Compound & System & Theory & Remark & Result \\
\hline
amorphous SiO$_{2}$ with 4.1 × 10¹⁴ OH groups/cm² & reaction O-H* + O-Al(OMe)2* → (O)2Al(OMe)* + MeOH (later ligand exchange; following O-H* + Al(OMe)3 → O-Al(OMe)2* + MeOH; the grafted Al is bonded to one O and one OH of the surface), 1.45 nm² cell & HSE06-D3(BJ)//r²SCAN+rVV10 & one patch of a glass that a learned potential made & calculated electronic gap of the thin slab model with its surface states prior to the reaction step 5.77 eV; energy of the slab's highest occupied state with respect to vacuum prior to reaction -7.46 eV; lowest unoccupied energy level of the starting slab with respect to vacuum -1.69 eV; calculated thin-slab E$_{g}$ at the TS including surface states 5.88 eV; calculated thin-slab E$_{g}$ including surface states after reaction and desorption of any gaseous byproduct 6.54 eV; ε$_{HOMO}$ of the product slab relative to the vacuum level after removal of any volatile product -8.29 eV \\
H-Ge(111) surface with each top Ge atom singly terminated & etch step (*Ge)GeHF2 + HF(g) → *GeH + GeHF3(g) (HF breaking the last Ge-Ge back bond), 1.25 nm² cell & HSE06-D3(BJ)//r²SCAN+rVV10 & its k-points omit Γ, so the gap may be too wide & calculated thin-slab bandgap (before the etch step, surface states included) 1.82 eV; energy of the highest occupied state of the initial slab, referenced to vacuum -5.27 eV; pre-reaction lowest unoccupied energy level of the slab with respect to vacuum -3.45 eV; calculated E$_{g}$ of the thin slab at the TS, surface states included 1.83 eV; calculated band gap E$_{g}$ of the thin slab after reaction (surface states included, any gas-phase product removed) 1.82 eV; position of the slab's highest occupied electronic level after the step and loss of any gaseous product (vacuum level set to zero) -4.87 eV \\
amorphous Si3N4 with 4.3 F and 4.3 NH per nm² & etch step (*N)2(*NH)SiF + HF(g) → (*N)(*NH)SiF2 + *NH (HF breaking the Si-N back bond (to *N)), at the Si that starts bonded to F at 1.59, N at 1.69, N at 1.80 and N at 1.84 Å, whose 1.80 Å bond breaks, 1.16 nm² cell & HSE06-D3(BJ)//r²SCAN+rVV10 & one patch of a glass that a learned potential made; one site of one small amorphous model; the surface is metastable, as it has a lower form & calculated thin-slab bandgap (before the etch step, surface states included) 4.96 eV; energy of the highest occupied state of the initial slab, referenced to vacuum -6.93 eV; pre-reaction lowest unoccupied energy level of the slab with respect to vacuum -1.96 eV; calculated E$_{g}$ of the thin slab at the TS, surface states included 5.01 eV \\